DFT results

Crystal	Case	Functional	Remark	Result
amorphous Al3O3N	reaction Al-O + H2 → Al-H + H-O of one molecule with one Al-O bond, at one 1.79 Å bond picked as typical, with the attacked Al bonded to 2 O and 2 N, and the leaving O to 3 Al at angles of 119° and 139° to the bond, with the molecule beside it, before it reacts	r²SCAN+rVV10	a learned potential made the glass	Bader charge on the attacked Al atom 2.44 e; leaving O Bader charge -1.67 e; atoms-in-molecules (AIM) net charge of the molecule's attacking hydrogen -0.09 e; Bader charge of the transferred hydrogen 0.03 e
amorphous-phase HfAl2O5	reaction Al-O + H2 → Al-H + H-O of one molecule with one Al-O bond, bare site, one Al–O bond (1.66 Å, Al–O–Al angle 139°) chosen for a low-lying TS, with 4 O around the Al to be attacked and 2 Al around the leaving O	r²SCAN+rVV10	a learned potential made the glass	Bader charge on the attacked Al atom 2.48 e; leaving O Bader charge -1.62 e